bare Mo(110), surface Mo atom (bonded to H and 10 Mo, and to N of the adsorbate; 0.1 Å above the adsorbate-free surface's top heavy atom) beside the adsorbed product of the step NH3 → NH2* + H* (NH3 dissociates at a bond to H), coverage 0.89 per nm²; r2SCAN ΔSCF on r2SCAN+rVV10 geometries (remark: the product may have lower forms); core-level Mo 3d5/2 binding energy (from the Fermi level, calibrated to one measured line): 227.90 eV; core-level Mo 3d5/2 binding-energy shift (relative to the substrate's own line): 0.00 eV; initial-state part of the Mo 3d5/2 shift (relative to the substrate's own line): 0.13 eV; final-state (screening) part of the Mo 3d5/2 shift (relative to the substrate's own line): -0.13 eV